Calculated properties

Q: What does r2SCAN with semicore states give for an O atom (bonded to 2 In and 2 Zn at 1.89 to 2.19 Å) in reduced-density amorphous InGaZnO4 (ρ = 5.24 g cm⁻³) (no defects, quench #8) (remark: such values missed their lab check; a learned potential made the glass; the sign means little, as η is near 1)?
A: The ¹⁷O QCC (C_Q) is 1.57 MHz.